A Cl atom (bonded to Mo, and to Si of the surface) of intact adsorbed MoOCl4 on amorphous SiO2 after drying, with 1.4 free OH/nm² and exposed, strained Si centers (adsorbed at a surface density of 0.69 × 10¹⁴ per cm²) was studied in r²SCAN on r²SCAN+rVV10 geometries (remark: one small patch, and a learned potential made the glass; the surface is metastable, as it has a lower form; at best metastable, as a reacted form is lower), where its ground-state QTAIM charge of Cl equals -0.61 e, its Bader charge of Cl with the core hole (hole charge included) equals 0.03 e and its extra electrons in the adsorbate's Bader volumes with the core hole relative to the ground state (overestimate of charge transfer) equals 0.16.
Within r²SCAN on r²SCAN+rVV10 geometries, a Cl atom (bonded to Mo; accepting an H bond from O) of intact adsorbed MoO2Cl2 on amorphous HfO2 bearing 6.7 OH groups per square nanometer (adsorbed at a surface density of 0.84 × 10¹⁴ per cm²) (remark: one small patch, and a learned potential made the glass) is found to have a ground-state QTAIM charge of Cl of -0.62 e, a Bader charge of Cl with the core hole (hole charge included) of 0.05 e and an extra electrons in the adsorbate's Bader volumes with the core hole relative to the ground state (overestimate of charge transfer) of 0.18.
Within r²SCAN on r²SCAN+rVV10 geometries, a Cl atom (in Cl3OW; bonded to W) of reacted WOCl4 (split into Cl3OW (on O and Ru) and Cl (on Ru)) on Ru(0001)-(2×2) with 0.25 ML of O in hcp sites (adsorbed at a surface density of 0.99 × 10¹⁴ per cm²) (remark: other products may be lower) is found to have a ground-state QTAIM charge of Cl of -0.49 e, a Bader charge of Cl with the core hole (hole charge included) of 0.04 e and an extra electrons in the adsorbate's Bader volumes with the core hole relative to the ground state (overestimate of charge transfer) of 0.87.
Within r²SCAN on r²SCAN+rVV10 geometries, a Cl atom (bonded to 3 Mo of the surface) of reacted HfCp2Cl2 (split into C10H9ClHf (on Mo), H (on Mo) and Cl (on Mo)) on Mo(110) (clean surface) (adsorbed at a surface density of 0.89 × 10¹⁴ per cm²) (remark: other products may be lower) is found to have a ground-state QTAIM charge of Cl of -0.68 e, a Bader charge of Cl with the core hole (hole charge included) of -0.13 e and an extra electrons in the adsorbate's Bader volumes with the core hole relative to the ground state (overestimate of charge transfer) of 0.53.
Within r²SCAN on r²SCAN+rVV10 geometries, a Cl atom (bonded to Si, and to Ir of the surface; Cl-Si 2.43 Å, Cl-surface Ir 2.42 Å; one of 2 alike) of intact adsorbed SiHCl3 on Ir(111) (clean surface) (adsorbed at a surface density of 0.98 × 10¹⁴ per cm²) (remark: partly dissociated, with a bond stretched by over 18%; at best metastable, as a reacted form is lower) is found to have a ground-state QTAIM charge of Cl of -0.53 e, a Bader charge of Cl with the core hole (hole charge included) of -0.02 e and an extra electrons in the adsorbate's Bader volumes with the core hole relative to the ground state (overestimate of charge transfer) of 0.68.
A Cl atom (in AlCl2; bonded to Al; accepting an H bond from N; one of 2 alike) of the adsorbed product of the step N-H* + AlCl3 → N-AlCl2* + HCl on β-Si3N4(0001) surface with 6.0 NH2 and 6.0 NH groups per nm² (adsorbed at a surface density of 0.67 × 10¹⁴ per cm²) was studied in r²SCAN on r²SCAN+rVV10 geometries (remark: the product may have lower forms), where its ground-state QTAIM charge of Cl equals -0.83 e, its Bader charge of Cl with the core hole (hole charge included) equals 0.00 e, its extra electrons in the adsorbate's Bader volumes with the core hole relative to the ground state (overestimate of charge transfer) equals 0.16 and its range of initial-state Cl 2p3/2 core-level shifts among like atoms (max − min) equals 0.26 eV.
A Cl atom (bonded to 2 Al of the surface) of reacted HfCl4 (split into Cl3Hf (on F and O) and Cl (on Al)) on amorphous Al2O3 with a surface fluorine density of 7.2 nm⁻² (adsorbed at a surface density of 0.90 × 10¹⁴ per cm²) was studied in r²SCAN on r²SCAN+rVV10 geometries (remark: one small patch, and a learned potential made the glass; the surface is metastable, as it has a lower form; other products may be lower), where its ground-state QTAIM charge of Cl equals -0.82 e, its Bader charge of Cl with the core hole (hole charge included) equals -0.02 e and its extra electrons in the adsorbate's Bader volumes with the core hole relative to the ground state (overestimate of charge transfer) equals 0.16.
A Cl atom (bonded to Hf; one of 4 alike) of intact adsorbed HfCl4 on Si(100)-(2×1) with every dimer capped by one OH and one H, the OH groups aligned on one side of the row (adsorbed at a surface density of 0.85 × 10¹⁴ per cm²) was studied in r²SCAN on r²SCAN+rVV10 geometries, where its ground-state QTAIM charge of Cl equals -0.63 e, its Bader charge of Cl with the core hole (hole charge included) equals 0.06 e, its extra electrons in the adsorbate's Bader volumes with the core hole relative to the ground state (overestimate of charge transfer) equals 0.12 and its range of initial-state Cl 2p3/2 core-level shifts among like atoms (max − min) equals 0.07 eV.
Within r²SCAN on r²SCAN+rVV10 geometries, a Cl atom (bonded to B, and to Zn of the surface) of intact adsorbed BCl3 on amorphous InGaZnO4 bearing 6.9 OH groups per square nanometer (adsorbed at a surface density of 0.86 × 10¹⁴ per cm²) (remark: one small patch, and a learned potential made the glass; the surface is metastable, as it has a lower form; a bond of the surface opens) is found to have a ground-state QTAIM charge of Cl of -0.66 e, a Bader charge of Cl with the core hole (hole charge included) of 0.01 e and an extra electrons in the adsorbate's Bader volumes with the core hole relative to the ground state (overestimate of charge transfer) of 0.23.
Within r²SCAN on r²SCAN+rVV10 geometries, a Cl atom (in Cl3Mo; bonded to Mo, and to W of the surface) of the adsorbed product of the step MoCl4* → MoCl3* + Cl* (earlier: MoCl5 dissociates at its bond to Cl) on W(110) (clean surface) (adsorbed at a surface density of 0.88 × 10¹⁴ per cm²) (remark: the product may have lower forms) is found to have a ground-state QTAIM charge of Cl of -0.61 e, a Bader charge of Cl with the core hole (hole charge included) of -0.06 e and an extra electrons in the adsorbate's Bader volumes with the core hole relative to the ground state (overestimate of charge transfer) of 0.72.
A Cl atom (in ClSi; bonded to Si) of reacted SiCl2 (split into ClSi (on Al and Ru) and Cl (on Al and Ru)) on clean RuAl(110) surface (adsorbed at a surface density of 1.00 × 10¹⁴ per cm²) was studied in r²SCAN on r²SCAN+rVV10 geometries (remark: other products may be lower), where its ground-state QTAIM charge of Cl equals -0.74 e, its Bader charge of Cl with the core hole (hole charge included) equals -0.08 e and its extra electrons in the adsorbate's Bader volumes with the core hole relative to the ground state (overestimate of charge transfer) equals 0.89.
Cl replacing Cu at the coherent twin interface with (111) twin plane in Cu (copper) [Fm-3m] was studied in DFT-r2SCAN, where its Bader charge of Cl at the site nearest the fault plane equals -0.60 e, its d_NN(Cl), site closest to fault plane equals 2.601 angstrom, its net atomic charge of Cl from Bader analysis, far from the fault equals -0.60 e, its nearest-neighbor distance of Cl far from the fault equals 2.599 angstrom and its relaxation volume Ω_rel in the bulk-like region distant from the fault equals 8.6 Å3.
Within r²SCAN on r²SCAN+rVV10 geometries, a Cl atom (bonded to Al, and to Si of the surface) of intact adsorbed AlMe2Cl on bare NiSi (010) substrate (Pnma axes, b < a, c) (adsorbed at a surface density of 0.89 × 10¹⁴ per cm²) (remark: the thin slab distorts; the surface is metastable, as it has a lower form; at best metastable, as a reacted form is lower) is found to have a ground-state QTAIM charge of Cl of -0.81 e, a Bader charge of Cl with the core hole (hole charge included) of -0.13 e and an extra electrons in the adsorbate's Bader volumes with the core hole relative to the ground state (overestimate of charge transfer) of 0.41.
A Cl atom (in AlCl2; bonded to Al, and to Al of the surface) of reacted AlCl3 (split into AlCl2 (on Al and F) and Cl (on Al)) on F/AlN(0001) at θ = 0.75 F per surface Al (adsorbed at a surface density of 1.00 × 10¹⁴ per cm²) was studied in r²SCAN on r²SCAN+rVV10 geometries (remark: the slab has an unscreened polarization field; other products may be lower), where its ground-state QTAIM charge of Cl equals -0.78 e, its Bader charge of Cl with the core hole (hole charge included) equals -0.01 e and its extra electrons in the adsorbate's Bader volumes with the core hole relative to the ground state (overestimate of charge transfer) equals 0.16.
Within r²SCAN on r²SCAN+rVV10 geometries, a Cl atom (bonded to Zr; one of 2 alike) of intact adsorbed ZrCl4 on bare CoSi2(111), ending in a Si-Co-Si trilayer (coverage 0.91 per nm²) (remark: at best metastable, as a reacted form is lower) is found to have a ground-state QTAIM charge of Cl of -0.61 e, a Bader charge of Cl with the core hole (hole charge included) of 0.03 e, an extra electrons in the adsorbate's Bader volumes with the core hole relative to the ground state (overestimate of charge transfer) of 0.60 and a range of initial-state Cl 2p3/2 core-level shifts among like atoms (max − min) of 0.35 eV.
A surface Cl atom (bonded to Ge; 0.1 Å below the surface's top heavy atom; one of 4 alike) of Si0.5Ge0.5(100)-(2×1), with one Cl on each dimer atom was studied in r²SCAN on r²SCAN+rVV10 geometries (remark: one random arrangement of the alloy), where its ground-state QTAIM charge of Cl equals -0.52 e and its Bader charge of Cl with the core hole (hole charge included) equals 0.10 e.
Within DFT-r2SCAN, an additional Cl atom in a-MoN (in one cell, at the most stable site, with nearby atoms Mo 2.38, Mo 2.41, Mo 2.49, N 2.61, N 2.71 Å away) (remark: a most stable site has a host atom moved to another place, and a lower one may have been missed; a learned potential made the glass) is found to have a Bader charge on Cl of -0.61 e, a rough estimate of the partial volume of chlorine of 9.9 Å3 and a maximum atomic displacement in the host (occurring for N) of 2.88 angstrom.